crystal & space group & case & method & remark & substitution energy [eV] \\
\hline
In-Au-Sn compound In2Au2Sn3 & I4mm, #107 & mercury-on-indium substitution (12-fold site), 1 in 10 & PET-OMat-S (machine-learned potential) & doubtful: it relaxed to a cell whose proportions differ from the given one's by over 8% & 0.12 \\
magnesium lead selenide MgPb4Se5 & C2/m, #12 & lithium-on-lead substitution (site 1 of 2), 1 in 12 & PET-OMat-S (machine-learned potential) & - & -0.74 \\
Sc-Rh-Ga compound Sc2RhGa8 & Cmmm, #65 & hafnium-on-scandium substitution, 1 in 6 & LDA & doubtful: it includes the strain energy of another functional's geometry & 0.66 \\
zirconium tungsten molybdenum sulfide Zr2WMoS8 & Pmm2, #25 & phosphorus-on-sulfur substitution (next to 2 Mo and 1 Zr), 1 in 16 & r²SCAN & doubtful: it includes the strain energy of another functional's geometry & 1.34 \\
scandium aluminum nitride Sc4AlN5 & I4/m, #87 & cadmium-on-scandium substitution, 1 in 12 & PET-MAD-S 1.6 (machine-learned potential) & - & 5.98 \\
cobalt palladium nitride Co3PdN & Pm-3m, #221 & copper-on-palladium substitution, 1 in 8 & HSE06 & doubtful: the cell isn't fully relaxed & 0.64 \\
Fe-Rh-Pd-Zn compound FeRhPdZn & F-43m, #216 & manganese-on-iron substitution, 1 in 8 & SevenNet-0 (machine-learned potential) & - & -0.25 \\
rock-salt NbC & Fm-3m & Al substituting for Nb, 1 in 27 & PET-OMAD-S (machine-learned potential) & - & 1.77 \\
RuAl6 & Cmcm & Pb substituting for Al (site 3 of 3), 1 in 24 & PET-OMAD-S (machine-learned potential) & - & 1.75 \\
nickel silicide Ni3Si4 & R-3m, #166 & aluminum-on-silicon substitution (6-fold site), 1 in 16 & r²SCAN & - & -0.29 \\
barium copper phosphide Ba3Cu4P4 & P-3m1, #164 & arsenic-on-phosphorus substitution (3-fold site), 1 in 12 & HSE06 & - & -0.05 \\
zirconium oxide Zr3O & R-3c, #167 & gallium-on-zirconium substitution, 1 in 24 & GGA-PBEsol & - & 0.65 \\
In4Al2P5As & Pmm2, #25 & lead-on-aluminum substitution (site 1 of 2), 1 in 4 & r²SCAN & - & 2.19 \\
Sc4SiTe3 & P2/c, #13 & selenium-on-tellurium substitution (site 1 of 3), 1 in 12 & r²SCAN & - & -0.95 \\
Al6P5As & C222, #21 & zinc-on-aluminum substitution (next to 1 As and 3 P), 1 in 24 & HSE06 & doubtful: it includes the strain energy of another functional's geometry & 2.07 \\
Hf3Zr2Se7Te3 & P3m1, #156 & iodine-on-selenium substitution (site 6 of 7), 1 in 21 & r2SCAN+D3(BJ) & - & 0.61 \\
Pb8Sn2Se5Te5 & P1, #1 & sulfur-on-tellurium substitution (site 2 of 5), 1 in 10 & HSE06 & doubtful: it includes the strain energy of another functional's geometry & 0.05 \\
La3Ir7Rh2 & C2/m & Co substituting for Rh, 1 in 6 & GGA-PBEsol & - & 0.32 \\
AgAuGa2Se4 & I-4 & Na substituting for Ag, 1 in 5 & HSE06 & doubtful: it includes the strain energy of another functional's geometry & -1.45 \\
Sr2PdCu3Sn4 & C222 & Zr substituting for Sr, 1 in 6 & r²SCAN & - & 1.67 \\
EuCu3Mn4O12 & Im-3 & Fe substituting for Mn, 1 in 8 & r²SCAN & not the ground state; doubtful: it includes the strain energy of another functional's geometry & 1.87 \\
Pb3CdS2Te2 & Pm, #6 & sodium-on-cadmium substitution, 1 in 4 & r²SCAN & doubtful & -0.98 \\
cobalt boride Co2B & I4/mcm, #140 & scandium-on-cobalt substitution, 1 in 16 & r²SCAN & - & 0.24 \\
NaCuCdS2 & P3m1 & Ag substituting for Cd, 1 in 9 & optB88-vdW & doubtful: it includes the strain energy of another functional's geometry & 0.70 \\